an extra Ti atom in amorphous Si2N2O, charge 0, mean over cells' lowest sites; r2SCAN meta-GGA (remark: a learned potential made the glass; the guest binds to a flaw of the glass in some cells); net spin magnetization 1.3 Bohr magnetons
Ga substituting for Hf near the a-HfO$_{2}$/a-InGaZn$_{4}$O$_{7}$ interface, at a depth of 1.0 Å in amorphous HfO$_{2}$ from interface 1, 7-fold coordinated by O; HSE06 hybrid DFT (remark: one site in one model); net spin moment, q = +1 0.00 Bohr magnetons; d(Ga–O), shortest bond of the Ga atom, q = +1 1.899 Å; intrinsic atomic orbital (IAO) partial charge of Ga in charge state +1 1.04 e